First-principles data

Formula  Symmetry  Theory  Formation enthalpy [eV/atom]
BaPbMn₂O₆  P6₃mc  r2SCAN meta-GGA  -2.1